Simulation summary

Formula & System & Theory & Remark & Result \\
\hline
amorphous Si3N4 with 4.3 NH2 and 4.3 NH per nm² & reaction N-H* + Ru(EtCp)2 → N-Ru(EtCp)* + EtCpH (Ru(EtCp)2 = bis(ethylcyclopentadienyl)ruthenium) at a full inhibitor layer of benzotriazole (bound by benzotriazole + NH2* → C6H4N3* + NH3; 3.4 per nm²), less one molecule per cell,, 1.16 nm² cell & optB88-vdW//r2SCAN+rVV10 & not checked against measurements; its edge-sharing tetrahedra may be unusually reactive; one patch of a glass that a learned potential made; the slab has a lower form & energy of the transition state with respect to the separated reactants 1.49 eV; ΔE‡ (from the adsorbed state) 2.87 eV; shift of the transition-state energy by the inhibitor, inhibited less uninhibited surface, each at its best site 0.20 eV; reaction energy to the adsorbed products, relative to the separated reactants 0.61 eV; ΔE, separated reactants → separated products 1.58 eV \\
one adsorbed Mo atom on an Al(100) substrate & - & transition-state theory on r2SCAN+rVV10 & this method missed its lab check on barriers; the adatom is metastable, as it's lower once it enters or rearranges the surface; functionals disagree on its spin; the prefactor is assumed, and may be tenfold off & rate per path of the adatom exchange mechanism with a surface-layer atom at 25 °C 7.7e+09 s⁻¹; rate per path of the adatom exchange mechanism with a surface-layer atom at 100 °C 3.7e+10 s⁻¹; rate per path of the adatom exchange mechanism with a surface-layer atom at 250 °C 2.4e+11 s⁻¹ \\